Task: estimate the r2SCAN with semicore states result for a Zn atom (bonded to 4 O at 1.87 to 2.10 Å) in amorphous InGaZnO4 of low density (5.24 g/cm³) (defect-free, quenched sample 6) (remark: such values missed their lab check; a learned potential made the glass; the sign means little, as η is near 1).
Answer: ⁶⁷Zn C_Q 30.4 MHz